Simulation summary

crystal & space group & system & functional & remark & result \\
\hline
intermetallic NbRuNiAl & I4̄m2 & pressure: 8 GPa & DFT (PBEsol) & - & electronic density of states near the Fermi level (within about 0.2 eV) 0.625 states/eV per atom; mean carrier speed at the Fermi energy 2.380 10⁵ m/s \\
YInSc₂Te₂ (yttrium indium scandium telluride) & P4mm & under biaxial strain of +1.6% in the (001) plane, other dimensions fixed & LDA+SOC & - & electronic density of states near the Fermi level (within about 0.2 eV) 1.006 states/eV per atom \\
Ti2InAl & I-4m2 & - & HSE06 hybrid DFT & - & electronic density of states near the Fermi level (within about 0.2 eV) 0.334 states/eV per atom; mean carrier speed at the Fermi energy 3.335 10⁵ m/s \\
intermetallic V₂MoPd & P4/nmm & in the unit cell of V₂MoAu & DFT (PBEsol) & - & electronic density of states near the Fermi level (within about 0.2 eV) 0.783 states/eV per atom \\
PtTe (platinum telluride) & R3̄m & under uniaxial strain of +1.2% in the [11̄00] direction & r2SCAN+rVV10 & - & electronic density of states near the Fermi level (within about 0.2 eV) 0.443 states/eV per atom; mean carrier speed at the Fermi energy 8.304 10⁵ m/s \\
intermetallic BaSr₂Ga & P4mm & - & MS2 & - & electronic density of states near the Fermi level (within about 0.2 eV) 0.719 states/eV per atom; mean carrier speed at the Fermi energy 3.218 10⁵ m/s \\
intermetallic HfCuAl & P4/nmm & - & DFT (PBEsol) & - & electronic density of states near the Fermi level (within about 0.2 eV) 0.647 states/eV per atom; Hill-averaged shear modulus G_H 42.39 GPa; Young's modulus E in the Hill approximation 114.0 GPa; second-order elastic constant C11 158.9 GPa; second-order elastic constant C12 80.51 GPa; second-order elastic constant C13 112.6 GPa \\
AuCu2Zn & Pmmm & - & optB88-vdW & doubtful: the average over energy may be far from the value at the Fermi level itself, and can even change the other way & electronic density of states near the Fermi level (within about 0.2 eV) 0.288 states/eV per atom \\
intermetallic ScCo₃Al₂ & P4/mmm & - & DFT (PBEsol) & - & electronic density of states near the Fermi level (within about 0.2 eV) 0.493 states/eV per atom; Hill-averaged shear modulus G_H 93.76 GPa; Young's modulus E in the Hill approximation 237.0 GPa; second-order elastic constant C11 262.7 GPa; second-order elastic constant C12 117.8 GPa; second-order elastic constant C13 115.3 GPa \\
intermetallic BaCaAlAu₂ & I4̄m2 & in the unit cell of BaCaMgAu₂ & HSE06 hybrid DFT & - & electronic density of states near the Fermi level (within about 0.2 eV) 0.495 states/eV per atom \\
CuTl₂PSe₂ & I4̄m2 & - & r2SCAN meta-GGA & - & electronic density of states near the Fermi level (within about 0.2 eV) 0.079 states/eV per atom \\
Cu3O & P6322 & - & SG4 & - & electronic density of states near the Fermi level (within about 0.2 eV) 0.183 states/eV per atom \\
intermetallic SrCuIn₃ & I4mm & in the unit cell of LaCuIn₃ & r2SCAN+SOC & - & electronic density of states near the Fermi level (within about 0.2 eV) 0.339 states/eV per atom \\
Ta₂Ti₂GeSi & P4mm & - & HISS+SOC & - & electronic density of states near the Fermi level (within about 0.2 eV) 0.344 states/eV per atom \\
Hf₄AlPC₂ & P6̄m2 & in the unit cell of Hf₄InPC₂ & HSE06 hybrid DFT & - & electronic density of states near the Fermi level (within about 0.2 eV) 0.319 states/eV per atom \\
ordered Hf₀.₅Zr₀.₅N & P3̄m1 & - & optB88-vdW & - & electronic density of states near the Fermi level (within about 0.2 eV) 0.289 states/eV per atom \\
Zr4PdAg3 & P4/mmm & - & DFT-LDA & - & electronic density of states near the Fermi level (within about 0.2 eV) 1.017 states/eV per atom \\
ZrPt2SSe5 & P3m1 & +1.5% uniaxial strain along [0001] & r2SCAN meta-GGA & - & electronic density of states near the Fermi level (within about 0.2 eV) 0.093 states/eV per atom \\
BaPt2In2 & I4/mmm & at 3 GPa & HSE06 hybrid DFT & - & electronic density of states near the Fermi level (within about 0.2 eV) 0.470 states/eV per atom \\
VFeSb (vanadium iron antimonide) & P6₃/mmc & +3% strain along [11̄00], no Poisson relaxation & HSE06 hybrid DFT & - & electronic density of states near the Fermi level (within about 0.2 eV) 0.411 states/eV per atom \\
VNi6Sn & P4/mmm & - & DFT-LDA & - & electronic density of states near the Fermi level (within about 0.2 eV) 0.727 states/eV per atom \\
Ti5Ru & Cmmm & - & TM & - & electronic density of states near the Fermi level (within about 0.2 eV) 1.204 states/eV per atom \\
BaCu2B2 & I4/mmm & - & MS2 & - & electronic density of states near the Fermi level (within about 0.2 eV) 0.316 states/eV per atom \\
BaRuIrAs₂ (barium ruthenium iridium arsenide) & I4̄m2 & - & r2SCAN+SOC & - & electronic density of states near the Fermi level (within about 0.2 eV) 0.413 states/eV per atom \\